## CH3NCH* on Mo(110)
rev-vdW-DF2 results
net charge of the adsorbed species by Bader analysis: -1.00 e
work function change upon adsorption at one adsorbate per 1.12 nm²: -0.60 eV
highest unscaled harmonic adsorbate frequency ω_max: 3005 cm-1

## Al(iBu)3 adsorbed on α-cristobalite SiO2(101) with 4.9 single silanols per nm², 0.61 intact molecules per nm²
r2SCAN+rVV10 results
net charge of the adsorbed species by Bader partitioning: 0.06 e
adsorbate-induced shift of the vacuum level: 0.15 eV

## EtSH adsorbed on β-Si3N4(0001) with 6.0 NH2 and 6.0 NH per nm², 0.67 intact molecules per nm²
r2SCAN+rVV10 results
net charge of the adsorbed species by Bader partitioning: -0.01 e
adsorbate-induced shift of the vacuum level: -0.01 eV

## CNC(CH2)NC on O-precovered Ru(0001) (9.8 O/nm²), slab cell with a surface area of 1.02 nm²
rev-vdW-DF2 results
net charge of the adsorbed species by Bader analysis: -0.39 e
ΔΦ (after minus before adsorption): -0.90 eV
highest unscaled harmonic adsorbate frequency ω_max: 3205 cm-1